r²SCAN predicts that YAuZn (Pnma) has a ρ × λ (worst axis) of 21.9 ×10⁻¹⁶ Ω m².
r²SCAN predicts that KTP-type RbSc(AsO₄)F has an electron density-of-states effective mass of 0.65 mₑ, an effective DOS N_c (T = 300 K) of 1.3e+19 cm⁻³, an energy separation to the next conduction band of 0.12 eV, a hole effective mass m_h* of 21 mₑ, a hole density-of-states effective mass of 14 mₑ and a N_V (300 K) of 1.3e+21 cm⁻³.
r²SCAN predicts that MgMn2AuN (P4/mmm) has a magnitude of e²qQ/h at the Mn site of 73.5 MHz, a highest nuclear quadrupole resonance frequency of manganese of 21.8 MHz, a principal component of the electric field gradient at the nitrogen site of -1.74 ×10²¹ V/m², an EFG asymmetry parameter η at the N site of 0.00, a magnitude of e²qQ/h at the N site of 0.862 MHz and a highest nuclear quadrupole resonance frequency of nitrogen of 0.647 MHz.
r²SCAN predicts that LaYbS₃ (Pnma) has a ΔE_f of -2.28 eV/atom.
r²SCAN predicts that YIr₂Al₉ (I4₁/amd) has an imaginary part of the dielectric constant due to interband transitions at 0.5 eV of 92, an imaginary part of the dielectric constant due to interband transitions at 0.75 eV of 60, an imaginary part of the dielectric constant due to interband transitions at 1 eV of 39, an imaginary part of the dielectric constant due to interband transitions at 1.25 eV of 31, an imaginary part of the dielectric constant due to interband transitions at 1.5 eV of 28 and an imaginary part of the dielectric constant due to interband transitions at 2 eV of 29.
r²SCAN gives Mn₂FeIrP₂ (Pmc2₁) a ΔE_f of -0.56 eV/atom.
HSE gives MgAl₂Si₆O₁₆ (P1) a theoretical minimum direct band gap of 6.37 eV and a theoretical band gap with SOC of 6.37 eV.
r²SCAN+rVV10 predicts that BaLaAgSeS₂ (Cmcm) has a nearest-neighbour bond length d(Ag–S) of 2.52 angstrom, a nearest-neighbour bond length d(Ag–Se) of 2.66 angstrom, a nearest-neighbour bond length d(La–S) of 2.92 angstrom and a nearest-neighbour bond length d(Ba–Se) of 3.20 angstrom.
r²SCAN predicts that HfZr2Ir2CuAl3 (Amm2) has a ΔE_f of -0.82 eV/atom.
r²SCAN predicts that ordered Sr₂NBr₀.₂Cl₀.₈ (R3̄m) has a number of 2p electrons per nitrogen atom in filled states of 4.9, a VBM-referenced center of mass of the occupied N 2p partial DOS of -0.32 eV, a number of 4p electrons per bromine atom in filled states of 5.7, a VBM-referenced center of mass of the occupied Br 4p partial DOS of -4.16 eV, a number of 3p electrons per chlorine atom in filled states of 5.8 and a VBM-referenced center of mass of the occupied Cl 3p partial DOS of -4.88 eV.
r²SCAN+rVV10 predicts that Rb₂SnCl₂F₂ (I4/mmm) has an ab-plane effective electron mass of 0.51 mₑ and a m_e* along c of 1.5 mₑ.
r²SCAN gives Ba₂ZnIn₄Ga₃ (P4̄m2) a mean atoms-in-molecules (AIM) basin volume for Ba of 28.2 Å³, a mean atoms-in-molecules (AIM) basin volume for Zn of 21.4 Å³, a mean atoms-in-molecules (AIM) basin volume for In of 27.3 Å³ and a mean atoms-in-molecules (AIM) basin volume for Ga of 24.4 Å³.
r²SCAN+rVV10 gives GeAsTe₂ (Pmmm) a volume per atom of 25.6 Å3/atom.
r²SCAN+U predicts that Sr₂Co(OH)₆ (P2₁/c) has a bulk modulus of 59 GPa.
r²SCAN gives VIr4Ga3 (I4/mmm) a volume per atom of 13.9 Å3/atom.
r²SCAN+U predicts that Sr₃Cu₃(PO₄)₄ (C2/c) has a number of 3d electrons per copper atom in filled states of 9.2, a VBM-referenced center of mass of the occupied Cu 3d partial DOS of -3.53 eV, a number of 3p electrons per phosphorus atom in filled states of 1.0, a VBM-referenced center of mass of the occupied P 3p partial DOS of -5.21 eV, a number of 2p electrons per oxygen atom in filled states of 5.1 and a VBM-referenced center of mass of the occupied O 2p partial DOS of -3.08 eV.
r²SCAN gives ordered SnTa₀.₅Nb₀.₅Se₂ (P6̄m2) a spectral position of the reflectivity minimum of 450 nm and a dip reflectance of 37 %.
r²SCAN predicts that ordered Mg₀.₅Zn₀.₅Pt (I4/mmm) has an imaginary part of the dielectric constant due to interband transitions at 3 eV of 10 and an imaginary part of the dielectric constant due to interband transitions at 5 eV of 6.3.
HSE predicts that ordered NiAs₀.₅P₀.₅ (P2₁/c) has a theoretical energy band gap of 0.00 eV.
r²SCAN+U predicts that MnAsO₄ (manganese(III) arsenate) (Cmmm) has a number of 2p electrons per oxygen atom in filled states of 5.0 and a VBM-referenced center of mass of the occupied O 2p partial DOS of -3.47 eV.
r²SCAN+U gives Ra₂Pu₂O₇ (Imma) a net magnetization of 0.55 μ_B/atom.
r²SCAN gives Fe₄Ni₇Cu (P1̄) a mean atoms-in-molecules (AIM) basin volume for Fe of 10.5 Å³, a mean atoms-in-molecules (AIM) basin volume for Ni of 11.4 Å³ and a mean atoms-in-molecules (AIM) basin volume for Cu of 11.0 Å³.
r²SCAN gives LiBaGdS₃ (Cmcm) a number of 5p electrons per barium atom in filled states of 6.0, a VBM-referenced center of mass of the occupied Ba 5p partial DOS of -11.98 eV, a number of 5d electrons per gadolinium atom in filled states of 1.9, a number of 4f electrons per gadolinium atom in filled states of 7.1, a VBM-referenced center of mass of the occupied Gd 4f partial DOS of -3.80 eV and a number of 3p electrons per sulfur atom in filled states of 5.1.
r²SCAN gives La₃Ir₂PdSn₃ (P6̄2m) a nearest-neighbour bond length d(Pd–Sn) of 2.84 angstrom, a nearest-neighbour bond length d(Ir–Sn) of 2.89 angstrom and a nearest-neighbour bond length d(La–Ir) of 3.10 angstrom.
HSE gives C₄H₄N₂NiO₁₀V₄ (Cmcm) a theoretical energy band gap of 1.63 eV.
r²SCAN+rVV10 gives Rb₂Ba₃I₈ (C2/m) an average net Bader charge per Rb atom of 0.85 e, an average net Bader charge per Ba atom of 1.51 e and an average net Bader charge per I atom of -0.78 e.
r²SCAN predicts that Y₆PtP₂S₃ (C2/m) has an elastic stiffness C11 of 171 GPa, an elastic stiffness C12 of 37.7 GPa, an elastic stiffness C13 of 41.4 GPa, an elastic stiffness C22 of 159 GPa, an elastic stiffness C23 of 73.5 GPa and an elastic stiffness C33 of 152 GPa.
r²SCAN+rVV10 gives C₃₀H₃₂N₆O₂ (P1̄) a mean atoms-in-molecules (AIM) basin volume for C of 9.9 Å³, a mean atoms-in-molecules (AIM) basin volume for H of 6.8 Å³, a mean atoms-in-molecules (AIM) basin volume for O of 13.0 Å³ and a mean atoms-in-molecules (AIM) basin volume for N of 12.7 Å³.
r²SCAN gives SrHClF₂ (P2₁/m) a VB1–VB2 splitting of 0.00 eV.
r²SCAN+rVV10 gives Ba4BiAs2 (I-42d) a shear modulus μ of 13.3 GPa, a modulus of elasticity in tension of 35.0 GPa, a ν of 0.31, a theoretical density of 5.78 g/cm³, a modulus of hydrostatic compression of 31.3 GPa and a universal anisotropy index (5G_V/G_R + K_V/K_R − 6) of 1.3.
r²SCAN+rVV10 gives UP₂S₆ (P4₂/m) a m_e* of 4.10 mₑ.
r²SCAN predicts that YHfRh₂ (P4/mmm) has a nearest-neighbour bond length d(Hf–Rh) of 2.88 angstrom and a nearest-neighbour bond length d(Y–Rh) of 2.88 angstrom.